Simulation summary

We ran PBEsol on TaTiC2 [R-3m] (+2.4% uniaxial deformation along [1-100]) and found that its density of states within about 0.2 eV of the Fermi energy is 0.302 states/eV per atom and its average electron speed at the Fermi level is 6.495 10⁵ m/s. We ran PBE on ScInN2 [Pmmn] and found that its lowest zone-center optical phonon frequency (negative if imaginary) is 106.8 1/cm. When VS2 [Pa-3] (under biaxial strain of +2% in the (001) plane) is calculated with PBEsol, the largest single-site spin moment (m_max) is 1.435 Bohr magnetons, the E(ε) − E(0) is 8.893 meV atom⁻¹ and the average in-plane normal stress (+ tensile, − compressive) is 4.520 GPa. We ran MACE-MPA-0 (machine-learned potential) on AgGaSeTe [Cc] (under biaxial strain of +1.2% in the (001) plane) and found that its average volume per atom is 28.8 A^3/atom. We ran PBE on Hf3SnO8 [Amm2] and found that its calculated density is 9.417 g/cm³, its average nearest-neighbour interatomic distance is 2.059 Å, its lattice parameter a is 3.587 Å, its lattice constant b is 7.246 Å, its length of lattice vector c is 10.61 Å and its average distance from the Sn site to its 4 nearest neighbors is 2.065 Å. We ran PBE on an ultrathin sheet of GeS (fixed GeSe cell) and found that its average nearest-neighbour interatomic distance is 2.392 Å, its geometric thickness (center to center of the outermost atoms) is 2.463 Å and its average distance from the S site to its 3 nearest neighbors is 2.506 Å. When SnSiGe2 [P-4m2] (-1% uniaxial deformation along [100]) is calculated with rSCAN, the average volume per atom is 24.7 A^3/atom. When LiAlNi4Se8 [F-43m] is calculated with PBEsol, the average volume per atom is 18.5 A^3/atom. We ran PBEsol+D3(BJ) on SiGe5N8 [Pm] and found that its electron effective mass m* is 0.29 m0. When Ag6SbAsO8 [P23] is calculated with PBEsol, the average volume per atom is 14.6 A^3/atom. We ran r²SCAN+rVV10 on Sr2CrGeO6 [Fm-3m] (remark: doubtful: it includes the strain energy of another functional's geometry) and found that its formation energy is -2.64 eV/atom. We ran PBE on an ultrathin sheet of BiSbSeTe2 (uniaxially strained in-plane by +0.8%, normal to a shortest lattice vector) and found that its electron effective mass m* is 0.10 m0. When Mo [Im-3m] is calculated with PBE, the single-crystal elastic constant C44 is 102.4 GPa. When it is measured, the C44 is 109 GPa (bcc, single crystal). We ran PBE on B2NP [R3m] and found that its formation energy is -0.26 eV/atom. We ran MACE-MPA-0 (machine-learned potential) on In4B2As3Sb3 [C2] and found that its G_VRH is 18.95 GPa, its polycrystalline Young's modulus (Hill) is 50.78 GPa, its Poisson's ratio (Voigt–Reuss–Hill average) is 0.340, its estimated Vickers hardness (empirical correlation) is 2.861 GPa, its longitudinal acoustic velocity (polycrystalline average) is 3.704 km/s and its polycrystalline transverse sound velocity is 1.824 km/s. We ran AM05 on Ga2O2Se [I4/mmm] and found that its density of states within about 0.2 eV of the Fermi energy is 0.192 states/eV per atom.